First-principles data

[r²SCAN+rVV10] amorphous GeSe2, one Kr atom, at one cell's lowest site, centred 3.64 Å from the nearest atom of the undisturbed glass, closest contact Kr to Se 3.75 Å, at rest (remark: a learned potential made the glass): net charge on the Kr atom by Bader partitioning = -0.02 e, greatest distance moved by any atom of the glass = 0.13 Å, strain energy of the glass network = 0.01 eV
[r²SCAN+rVV10//rev-vdW-DF2] CH3CH2OH* → CH2CH2OH* + H* on Ir(111) already carrying 7.8 × 10¹⁴ CO/cm², 1.03 nm² cell (remark: the same calculation in rev-vdW-DF2 missed its lab check on clean surfaces' barriers; the barrier may be too high, as the path starts above the reactants' lowest state; the layer rearranges into a higher form than its reference, and a lower one may exist): TS energy vs. gas-phase reactant = 0.30 eV, ΔΔE_TS (covered − clean, each vs. gas phase) = 0.75 eV
[HISS] hafnium on the silicon site near the interface of o-Hf0.5Zr0.5O2(100) on a-SiO2, 2.1 Å into the amorphous SiO2 from interface 2, at a site bonded to 4 O (remark: one site in one model; includes a wider rearrangement of the stack; involves a charge at which the stack's own anions bond to each other; not converged with the cell's size; its depth differs with its charge; the same calculation in HSE06 missed its lab check): Hubbard U of the defect level, U_eff, with q = +3 as the middle charge state = -0.48 eV, Hubbard U of the defect level, U_eff, with q = +2 as the middle charge state = 0.52 eV, Hubbard U of the defect level, U_eff, with q = +1 as the middle charge state = 0.04 eV
[r²SCAN+rVV10//rev-vdW-DF2] H transfer to the surface (SiHI2* → SiI2* + H*) on the Si-terminated Mo3Si(110) slab with a preadsorbed O layer of 5.9 atoms nm⁻², 1.35 nm² cell (remark: not checked against measurements; the layer rearranges into a higher form than its reference, and a lower one may exist; an adsorbed state may be short-lived): reaction energy for separately adsorbed reactants and products = 0.60 eV
[LAK on r²SCAN geometries] In-Zn-O in the amorphous phase (In:Zn at. ratio 1:1), O atom (bonded to 2 In and 1 Zn; 3.63 Å from the defect) at an O vacancy holding two H (charge 0; as two H on metals; the missing O was bonded to 3 In; nearest metals In at 1.9 Å, In at 2.3 Å, In at 2.4 Å, Zn at 3.2 Å and Zn at 3.3 Å) (remark: such values missed their lab check; a learned potential made the glass; includes a lasting rearrangement of the glass): oxygen-17 quadrupolar coupling C_Q = 3.44 MHz
[HSE06//r²SCAN+rVV10] anatase TiO2(001) with 3.1 HF per nm² adsorbed on the clean surface, removal of one surface atom as H2O(g), 1.28 nm² cell (remark: not checked against measurements; a rebuilt layer, which a real surface needn't reach; an upper bound; the starting surface has a lower form): lowest removal energy found among the sites, with any ligands supplied by the surface = 0.56 eV
[ωB97M-V/C-PCM//B3LYP-D4] aqueous cleavage of the B-O bond of B(OH)2-OPO(OH)2 (a cluster model of borophosphosilicate glass) by H3PO4, 3 further explicit waters, etchant at 1 mol/L, associative path (remark: this method missed its lab check): G_rel of the product complex (25 °C, reference: infinitely separated reactants) = 3.7 kJ mol⁻¹
[optB86b-vdW on r²SCAN geometries] MoC [P-6m2, no. 187], vacancy-mediated migration of silicon, on Mo's site, paired with a vacancy of Mo (remark: not checked against measurements): impurity–vacancy binding energy (positive if attractive) = 0.85 eV
[LAK on r²SCAN geometries] amorphous mixed oxide of indium, gallium and zinc in the atomic proportions 2:3:1, Ga atom (bonded to 4 O; to 5 O without the defect; 3.02 Å from the defect) at an O vacancy (charge +2; the missing O was bonded to 2 Ga and 1 Zn; nearest metals Zn at 2.2 Å, In at 2.5 Å, Ga at 2.7 Å, Ga at 3.0 Å and Zn at 3.2 Å) (remark: such values missed their lab check; a learned potential made the glass): C_Q (e²qQ/h) of ⁷¹Ga = 17.8 MHz
[rev-vdW-DF2] bare tetragonal SrTiO3(001), TiO2-ended, ordered monolayer of C6H6O (R-OH → RO* + H*, R = phenyl, H* on a surface anion) (remark: this kind of calculation missed its lab check): packing density with the lowest energy per molecule among 2.2, 3.3 and 4.95 = 2.20 molecules/nm²
[HSE06 ΔSCF on r²SCAN geometries] wurtzite AlN [P63mc], Li on Al's site next to O on N's site, charge -1, atom: Li with 3 N at 1.98 to 2.01 Å and 1 O at 2.18 Å, part of the defect (remark: such values missed their lab check, which had only other elements): Li 1s core-level shift with respect to Li_Al in the -2 charge state = 1.12 eV
[ωB97M-V//r²SCAN+rVV10] SiH3Cl on clean monoclinic HfO2(-111), coverage 0.76 per nm², intact (remark: not checked against measurements; partly dissociated, with a bond stretched by over 18%; at best metastable, as a reacted form is lower in r2SCAN+rVV10): adsorbate binding energy E_b (more negative = stronger binding) = -1.74 eV
[ωB97M-V//ωB97X-D3(BJ)] the gas-phase dissociative ionization e⁻ + Ti(NMe2)3 → Ti(NMe2)2 + NMe2⁺ (rearranged) + 2 e⁻ (remark: not checked against measurements): thermodynamic energy threshold E_thr at 0 K = 9.32 eV
[rev-vdW-DF2] reaction Zr(N(CH3)2)(Cp)* → Zr(N(CH3)2)* + (Cp)* on Al-terminated D023-ZrAl3(110) (remark: this method puts whole depositions too far uphill): reaction energy for separately adsorbed reactants and products = 1.66 eV
[HSE06 on r²SCAN geometries] amorphous In-Ga-Zn oxide (In:Ga:Zn = 1:3:2), H atom (neighbours In at 1.84 Å (which has 4 O), In at 2.29 Å (5 O); nearest O at 2.47 and 2.47 Å) at interstitial H (charge -1; as H on metal; nearest metals In at 1.8 Å, In at 2.3 Å, Ga at 2.4 Å, Ga at 2.7 Å and Ga at 3.1 Å) (remark: such values missed their lab check, which had only other elements; a learned potential made the glass; usually not the lowest form at this charge; includes a lasting rearrangement of the glass): C_Q (e²qQ/h) of ²H = 0.049 MHz, EFG tensor asymmetry = 0.20
[r²SCAN+rVV10] Hf0.5Zr0.5O2:(Al,Ta) in the polar Pca2₁ phase, on 6.25% and 6.25% of cation sites respectively, (001) film at 0% biaxial strain, one quasi-random Hf14Zr14Al2Ta2O64 cell: average Bader charge of Al = 2.60 e, average Bader charge of Hf = 2.73 e, average Bader charge of Zr = 2.69 e, average Bader charge of Ta = 3.04 e, average Bader charge of O = -1.36 e
[PBEsol on HSE06 geometries] Si4O5N2/Si(001) interface, O vacancy (charge +1; spin moment 1 μB; 4.7 Å into the amorphous Si4O5N2 from the interface; nearest its centre are H at 0.8 Å, Si at 1.9 Å and N at 2.5 Å) in a stack (remark: atoms' shifts narrowly missed their lab check; one small model of the interface; atoms move off their sites; a bond of the stack has broken): defect-induced initial-state Si 2p core-level shift for one atom 1.9 Å from the defect center = -0.68 eV, defect-induced initial-state N 1s core-level shift for one atom 2.5 Å from the defect center = 0.22 eV, defect-induced initial-state O 1s core-level shift for one atom 2.6 Å from the defect center = 1.19 eV, defect-induced initial-state Si 2p core-level shift for one atom 2.8 Å from the defect center = 0.93 eV, defect-induced initial-state N 1s core-level shift for one atom 2.9 Å from the defect center = 1.00 eV, defect-induced initial-state O 1s core-level shift for one atom 3.0 Å from the defect center = 0.14 eV
[r²SCAN+rVV10] Sn(NMe2)4 adsorbed on fluorinated rutile SnO2(110), with 4.7 terminal F and 4.7 bridging F per nm², coverage 0.78 per nm², intact (remark: the gap nearly closes, so it's sensitive to the cell and method; at best metastable, as a reacted form is lower in r2SCAN+rVV10): total Bader charge summed over the adsorbate atoms, net of nuclear charge = 1.00 e, adsorption-induced vacuum level shift = -3.29 eV, magnitude of the net Hirshfeld spin moment on the adsorbate = 0.97 Bohr magnetons
[PBEsol on r²SCAN geometries] Mg substituting for W in amorphous Ta40W35Si25, mean over sites (remark: not checked against measurements; a learned potential made the glass; only 1 site gave a value; sites were chosen for an easy hop of the host's atom): binding energy with an adjacent tungsten vacancy, positive when binding is favorable = -0.07 eV, hopping barrier to a neighbouring vacant W site = 1.49 eV, excess activation energy of vacancy-mediated hopping over W's own (hop barrier difference less vacancy binding) = -1.18 eV
[HSE06 hybrid DFT] hexagonal BN, magnesium–hydrogen complex (Mg_B–H_i), at the measured lattice, charge +1, spin 1/2, about C1 symmetry: spin population summed over all B atoms = 0.02 electrons, spin population summed over all H atoms = 0.01 electrons, spin population summed over all Mg atoms = 0.00 electrons, spin population summed over all N atoms = 0.97 electrons
[r2SCAN meta-GGA] amorphous mixed oxide of indium, gallium and zinc in the atomic proportions 2:1:1, In atom (bonded to 4 O and 1 H; to 6 O without the defect; 1.82 Å from the defect) at an O vacancy with one H 3.4 Å away (charge -1; as H on metal; the missing O was bonded to 3 In and 1 Zn; the metals nearest to the vacant site are Ga at 1.6 Å, In at 1.7 Å, In at 2.4 Å, Zn at 3.0 Å and In at 3.6 Å) (remark: such values missed their lab check, which had only other elements; a learned potential made the glass; metals trap two of the electrons, and in HSE06 such forms are almost never as stable as charge +1): quadrupole coupling constant C_Q of ¹¹⁵In = -140 MHz, EFG tensor asymmetry = 0.65
[optB88-vdW//rev-vdW-DF2] reaction Rh(CH2CHCHCH2)(Cp)* → Rh(CH2CHCCH2)(Cp)* + H* on Rh(211) precovered with 7.3 CO per nm², 1.78 nm² cell (remark: the same calculation in rev-vdW-DF2 missed its lab check on clean surfaces' barriers): E_a from the adsorbed reactant = 0.91 eV, TS energy vs. gas-phase reactant = -2.28 eV
[r²SCAN-D4/SMD//B3LYP-D4] reaction of F⁻ with Si(OH)3-Si(OH)3 in water breaking the Si-Si bond (cluster model of Si), 3 further explicit waters, etchant at 1 mol/L, associative path (remark: this method missed its lab check): Gibbs free energy barrier at 25 °C (largest rise from the reactants or any preceding minimum) = 77.0 kJ mol⁻¹, log10 of the per-bond transition state theory rate in s⁻¹ at 25 °C in 1 M etchant = -0.7
[RPBE//rev-vdW-DF2] the reaction SiH(CH3)3* → SiH(CH3)2* + CH3* on Mo(110) precovered with 8.0 Cl per nm², 1.12 nm² cell (remark: the barrier may be too high, as the path starts above the reactants' lowest state; the layer rearranges into a higher form than its reference, and a lower one may exist): TS energy vs. gas-phase reactant = 3.98 eV, ΔΔE_TS (covered − clean, each vs. gas phase) = 2.36 eV
[r²SCAN ΔSCF on r²SCAN+rVV10 geometries] α-cristobalite SiO2(101) surface with 4.9 single silanol groups per nm², C atom (bonded to H and 2 C; one of 3 alike) of intact adsorbed Sc(MeCp)3, coverage 0.61 per nm² (remark: its lab check passed, but had no case like this; partly dissociated, with a bond stretched by over 18%): C 1s binding energy (referenced to the vacuum level of the adsorbate-free surface, calibrated to one measured line) = 288.37 eV
[HSE06 hybrid DFT] HfSiO4 [I41/amd, no. 141], nitrogen–titanium complex (N_O–Ti_Hf), in its lowest form at each charge (remark: its two charges lie on unlike sites or axes; not checked against measurements): (+/0) donor level above the valence band = 1.86 eV, pressure coefficient of the (+1/0) charge transition level with respect to the valence band edge = -9 meV/GPa, rate of change with pressure of E_C − E_T for the (+1/0) level = 33 meV/GPa
[r²SCAN with HSE06 band edges] ordered In0.5Al0.5P [P-4m2, no. 115], palladium substitutional on aluminum, with the pure elements as reservoirs (remark: not checked against measurements): formation energy for E_F in the middle of the band gap = 2.28 eV, most stable charge state with the Fermi level at midgap = -1 e
[PBEsol on r²SCAN geometries] Ge atom inserted into amorphous AlN, mean over cells' lowest sites (remark: not checked against measurements; a learned potential made the glass): (2+/0) transition level above the valence band = 1.12 eV
[HSE06 hybrid DFT] GaAs, silicon–vacancy complex (Si_As–V_As), charge +1, spin 1/2, about Cs symmetry, nucleus: As with 4 Ga at 2.45 to 2.48 Å, 2.45 Å from the atom with the most spin (remark: this charge is never the stable one; the isotropic part lacks core polarization; in a test radical the isotropic part was over 25% off the all-electron value): arsenic-75 hyperfine tensor eigenvalue with the smallest absolute value = 20.3 MHz, arsenic-75 hyperfine tensor eigenvalue with the middle absolute value = 23.9 MHz, ⁷⁵As principal hyperfine coupling constant of largest magnitude = 59.7 MHz
[rev-vdW-DF2] solid Fe(C5H4Me)2, molecular crystal, space group P21/c, 4 formula units per primitive cell (remark: this method missed its lab check on differences between like compounds; melting and decomposition are ignored; this method overstates metal-organics' vapor pressures, on average over tenfold; this functional's sublimation energies depend on the pseudopotentials): vapour pressure at 25 °C expressed as log₁₀(p/Pa) = 0.1, vapour pressure at 75 °C expressed as log₁₀(p/Pa) = 2.2, vapour pressure at 125 °C expressed as log₁₀(p/Pa) = 3.9, equilibrium sublimation temperature at p = 1 Torr = 345 K
[optB88-vdW on rev-vdW-DF2 geometries] clean RuAl(110), ordered monolayer of the carboxylic acid C11H5F17O2 (R-COOH → RCOO* + ½ H2, R = 1H,1H,2H,2H-perfluorodecyl) (remark: this kind of calculation missed its lab check; r2SCAN+rVV10's magnetism here may be an artefact): packing density with the lowest energy per molecule among 2.28, 2.66 and 3.19 = 2.66 molecules/nm²
[binary-encounter-Bethe (BEB) theory on G0W0 levels//ωB97X-D3(BJ)] gaseous BCl2(NMe2), name: dichloro(dimethylamino)borane (remark: not checked against measurements): total ionization cross section at an incident electron energy of 10 eV = 0.00635 Å², total ionization cross section at an incident electron energy of 12 eV = 0.355 Å², total ionization cross section at an incident electron energy of 15 eV = 1.99 Å², total ionization cross section at an incident electron energy of 20 eV = 5.77 Å², total ionization cross section at an incident electron energy of 30 eV = 11.2 Å², total ionization cross section at an incident electron energy of 50 eV = 15.7 Å²